Computed values

When C3 Nb1 Ti2 (space group P6₃/mmc) is calculated with DFT-PBEsol, the logarithmic mean energy of the phonons that couple is 36.2 meV, the London penetration depth without defects is 77 nm, the coherence length without defects is 20 nm, the spread of the superconducting gap over the Fermi surface is 31 % and the product of λ and the phonons' mean square energy is 1691 meV². We ran DFT-PBEsol on Mg2 Sc1 Y1 (space group Fm3̄m) and found that its logarithmic mean energy of the phonons that couple is 14.4 meV and its product of λ and the phonons' mean square energy is 118 meV². When P1 S1 Sc1 Zr1 (space group P4/mmm) is calculated with DFT-PBEsol, the logarithmic mean energy of the phonons that couple is 18.0 meV, the London penetration depth without defects is 40 nm, the coherence length without defects is 141 nm, the spread of the superconducting gap over the Fermi surface is 57 %, the product of λ and the phonons' mean square energy is 322 meV² and the thermodynamic critical field at 0 K is 44 mT. When Pt5 Sb1 Tl1 (space group P4/mmm) is calculated with DFT-PBEsol, the logarithmic mean energy of the phonons that couple is 8.2 meV and the product of λ and the phonons' mean square energy is 17 meV². We ran DFT-PBEsol on TaV2Os (space group Fm-3m) and found that its logarithmic mean energy of the phonons that couple is 23.3 meV and its product of λ and the phonons' mean square energy is 146 meV². We ran DFT-PBEsol on Heusler LiIrGa₂ and found that its logarithmic mean energy of the phonons that couple is 9.3 meV, its London penetration depth without defects is 36 nm, its coherence length without defects is 171 nm, its spread of the superconducting gap over the Fermi surface is 35 % and its product of λ and the phonons' mean square energy is 165 meV². When Al2 Ir1 Li1 (space group Fm3̄m) is calculated with DFT-PBEsol, the logarithmic mean energy of the phonons that couple is 17.1 meV, the London penetration depth without defects is 33 nm, the coherence length without defects is 1307 nm and the product of λ and the phonons' mean square energy is 297 meV². We ran DFT-PBEsol on Ba1 Cu2 K1 P2 (space group P3̄m1) and found that its logarithmic mean energy of the phonons that couple is 18.3 meV and its product of λ and the phonons' mean square energy is 143 meV². We ran DFT-PBEsol on Cu1 Ge1 P2 (space group P4̄m2) and found that its logarithmic mean energy of the phonons that couple is 13.9 meV and its product of λ and the phonons' mean square energy is 164 meV². We ran DFT-PBEsol on Mo1 Rh2 Tc1 (space group I4̄m2) and found that its logarithmic mean energy of the phonons that couple is 18.6 meV, its London penetration depth without defects is 40 nm, its coherence length without defects is 42 nm, its spread of the superconducting gap over the Fermi surface is 29 % and its product of λ and the phonons' mean square energy is 311 meV². We ran DFT-PBEsol on Ca1 Zn5 (space group P6/mmm) and found that its logarithmic mean energy of the phonons that couple is 12.7 meV, its London penetration depth without defects is 38 nm, its coherence length without defects is 2588 nm and its product of λ and the phonons' mean square energy is 94 meV². When LiLa2Rh (space group Fm-3m) is calculated with DFT-PBEsol, the logarithmic mean energy of the phonons that couple is 5.6 meV, the London penetration depth without defects is 66 nm, the coherence length without defects is 36 nm, the spread of the superconducting gap over the Fermi surface is 11 % and the product of λ and the phonons' mean square energy is 126 meV².